First-principles data

At the PBE level, L10 FeNi shows a net spin moment of 1.63 μ_B/atom. Measurements on Fe0.5Ni0.5 (alloy, Fm-3m) find a saturation moment per atom of 1.56 μB (single crystal, 300 K, disordered, volume magnetization). According to PW91, a 2D sheet of Se<sub>2</sub>Te<sub>2</sub>VZr (+0.8% in-plane biaxial strain) has a net spin moment of 0.22 μ_B/atom. At the PBEsol level, tetragonal AgCeCuGe<sub>2</sub> (I-4m2) (+1% biaxial (001) strain at constant perpendicular cell length) shows a net spin moment of 0.15 μ_B/atom. At the r2SCAN level, spinel Co<sub>3</sub>O<sub>4</sub> (remark: doubtful: the run may have ended in a false, metastable or unconverged electronic or spin state) shows a net spin moment of 0.42 μ_B/atom. At the r2SCAN level, tetragonal Co<sub>2</sub>FeMnNi<sub>2</sub>Pt<sub>2</sub> (P4/mmm) shows a net spin moment of 1.54 μ_B/atom. At the r2SCAN level, tetragonal O<sub>6</sub>RuSr<sub>2</sub>Zr (P4/mmm) shows a net spin moment of 0.20 μ_B/atom. According to WC, goethite (FeHO<sub>2</sub>) (Pnma) has a net spin moment of 0.00 μ_B/atom. At the PBE level, rutile-type CoF<sub>2</sub> (remark: not the ground state) shows a net spin moment of 1.00 μ_B/atom. According to PBEsol, rhombohedral Fe<sub>2</sub>OSe (R-3m) (remark: not the ground state) has a net spin moment of 1.55 μ_B/atom. According to PBE, orthorhombic BCoFe (Ima2) has a net spin moment of 0.98 μ_B/atom. At the AM05 level, rhombohedral O<sub>3</sub>PV (R3m) (remark: not the ground state) shows a net spin moment of 0.00 μ_B/atom. According to PBE+U, orthorhombic BaCsO<sub>3</sub>V (Cmce) has a net spin moment of 0.00 μ_B/atom. According to PBE, ZnMn2Te4 (Fd-3m) (-0.75% biaxial strain in the (111) plane) has a net spin moment of 1.12 μ_B/atom. At the PBEsol level, tetragonal MgMnO<sub>2</sub> (P4/mmm) (remark: not the ground state) shows a net spin moment of 0.79 μ_B/atom. According to PBE, tetragonal Fe<sub>4</sub>Ga<sub>2</sub>Lu (P4<sub>2</sub>/mnm) has a net spin moment of 1.02 μ_B/atom. At the PBE+U level, monoclinic F<sub>5</sub>Li<sub>2</sub>Mn (C2/c) shows a net spin moment of 0.00 μ_B/atom. According to LDA (VWN), hexagonal CrS<sub>4</sub>V (P-6m2) (+1.5% biaxial (0001) strain at constant perpendicular cell length) has a net spin moment of 0.00 μ_B/atom. According to WC, trigonal O<sub>3</sub>Pr<sub>2</sub> (P-3m1) ([0001] axis strained uniaxially by +0.5%) has a net spin moment of 0.80 μ_B/atom. According to RPBE, tetragonal Fe<sub>3</sub>Mn (P4/mmm) has a net spin moment of 1.93 μ_B/atom. According to HSE06, LaYCr2O6 (R3) (at 5 GPa) has a net spin moment of 0.00 μ_B/atom. At the PW91 level, tetragonal CuN<sub>2</sub>RbSc (P-4m2) (+3.6% [100]/[001] shear strain) shows a net spin moment of 0.00 μ_B/atom. At the revPBE level, tetragonal Fe<sub>2</sub>IrPd (P4/mmm) (-1.6% equibiaxial strain in (001)) shows a net spin moment of 0.00 μ_B/atom. At the LAK level, monoclinic AlAsFeMn (P2<sub>1</sub>) shows a net spin moment of 1.12 μ_B/atom. At the PBEsol level, tetragonal barium calcium vanadium oxide (BaCaVO4) (#107) ((100) biaxial strain, ε = +3%) shows a net spin moment of 0.11 μ_B/atom.